Computed values

At the PBEsol on r2SCAN geometries level, Ge on Si's site in Mo3Si in Pm-3n (rich limits set by the pure elements or spontaneous vacancies, ignoring other compounds) (remark: not checked against measurements) shows a Ge impurity formation energy in the Mo-rich limit, referenced to bulk Ge of -0.80 eV and a Ge impurity formation energy in the Si-rich limit, referenced to bulk Ge of 0.68 eV.
At the optB86b-vdW on r2SCAN geometries level, an Ir_C center in Ti2CN in I41/amd, No. 141 (ordered phase of the alloy) (remark: not checked against measurements) shows a solution energy of Ir relative to bulk Ir and diamond of 5.83 eV.